r²SCAN run on FeRh3Ga2 (P4/mmm) finished: iron electric field gradient (V_zz) = 0.84 ×10²¹ V/m², iron electric field gradient (EFG) asymmetry parameter = 0.00, gallium electric field gradient (V_zz) = -0.96 ×10²¹ V/m², gallium electric field gradient (EFG) asymmetry parameter = 0.00, Ga NQCC (absolute value) = 3.97 MHz, highest-frequency Ga NQR line = 1.98 MHz